First-principles data

freestanding (111)-oriented Hf0.5Zr0.5O2 thin film 5 cation layers thick, cut from the ferroelectric orthorhombic Pca2_1 phase, 4 H2O adsorbed for every 45 Å² of each face, alternately stacked Hf and Zr planes, polar direction parallel to c by r2SCAN on r2SCAN+rVV10 geometries (remark: not checked against measurements) => parent bulk phase energy with the monoclinic (P21/c) bulk set to zero 54.6 meV per cation
a free-standing (101) film of 8 cation layers cut from polar orthorhombic (Pca21) HfO2, polar axis c, with 1 × (O replaced by NH) on each face per 36 Å² cell by LDA on r2SCAN+rVV10 geometries (remark: not checked against measurements) => parent bulk phase energy with the monoclinic (P21/c) bulk set to zero 48.6 meV per cation
t-ZrO2 (101) slab in vacuum (P42/nmc, 2 cation layers), hkl in the 3.6 × 3.6 × 5.2 Å cell setting, O → 2 F substitution at a coverage of 4 per 45 Å² on each surface by PBEsol on r2SCAN+rVV10 geometries (remark: not checked against measurements) => parent bulk phase energy with the monoclinic (P21/c) bulk set to zero 78.7 meV per cation